[r²SCAN-D4//ωB97X-D3(BJ)] the gas-phase dissociative electron attachment e⁻ + TeHBr → TeH⁻ + Br (remark: not checked against measurements): 0 K thermochemical threshold energy = 0.08 eV